Simulation summary

Formula & Space group & System & Theory & Result \\
\hline
RuGe & Pm$\bar{3}$m, #221 & -1.2% [001] uniaxial strain & PET-OMat-S (machine-learned potential) & lowest optical phonon frequency at Γ (imaginary shown as negative) 159.5 cm-1 \\
ordered Sc$_{0.5}$Al$_{0.5}$N & R$\bar{3}$m, #166 & - & DFT-PBEsol & lowest optical phonon frequency at Γ (imaginary shown as negative) 217.3 cm-1; relative permittivity ε$_{r}$ (electronic contribution, averaged over directions) 8.108 \\
MgAlSe2I & P2/m & +5.4% shear strain between [001] and [010] & DFT-PBEsol & lowest optical phonon frequency at Γ (imaginary shown as negative) 37.71 cm-1 \\
wurtzite indium monoantimonide & - & -0.75% [1$\bar{1}$00] uniaxial strain & DFT (LDA) & lowest optical phonon frequency at Γ (imaginary shown as negative) 29.50 cm-1 \\
ordered MoTe$_{1.5}$S$_{0.5}$ & - & two-dimensional structure, strained +4.8% along both in-plane axes & SevenNet-0 (machine-learned potential) & lowest optical phonon frequency at Γ (imaginary shown as negative) 58.58 cm-1 \\
β-Ti$_{3}$Au & Pm$\bar{3}$n, #223 & biaxially strained by -0.8% in the (001) plane & EAM (force field) & lowest optical phonon frequency at Γ (imaginary shown as negative) 54.83 cm-1 \\
YSn3 & Pm-3m & - & DFT (LDA) & lowest optical phonon frequency at Γ (imaginary shown as negative) 77.19 cm-1 \\
CuGaS$_{2}$ (copper thiogallate) & P4/mmm, #123 & uniaxial strain ∥ [001]: +3%, transverse dimensions constant & CHGNet 0.3.0 (machine-learned potential) & lowest optical phonon frequency at Γ (imaginary shown as negative) -226.0 cm-1 \\